Hf3W2Se9Te [P3m1] by MS-B86bl (remark: doubtful: it includes the strain energy of another functional's geometry) → formation energy per atom -0.76 eV per atom